| Crystal | Space group | Case | Method | Remark | Total spin magnetic moment of the cell [μ_B] | Highest spin magnetic moment among all atomic sites [μ_B] |
|---|---|---|---|---|---|---|
| Mg5 S4 Se1 | I-4m2 | phosphorus replacing sulfur (P_{S}) (site 2 of 2), doped with 25% phosphorus | DFT-r2SCAN | doubtful | 0.333 | 0.144 |
| SrSnO3 (strontium tin oxide) | R-3 | vanadium replacing tin, 1 out of 6 | DFT-r2SCAN | - | 1 | 0.987 |
| Hf1 O8 Si2 Zr1 | Cm | vanadium replacing silicon (site 2 of 2), doped with 25% vanadium | DFT-PBEsol | - | 1 | 0.662 |
| ScGaN2 | R-3m | Si substituting for N, 1 in 14 | DFT-r2SCAN | doubtful: the moment doesn't fit the electron count, so bands are partly filled on this k-mesh | 0.781 | 0.133 |